Calculated properties

Q: What does PBEsol give for a (010) slab of In1 N6 Sc2 Y3 (approximately 7 Å in thickness, {110}-oriented with respect to the parent tetragonal axes)?
A: The IP is 3.37 eV.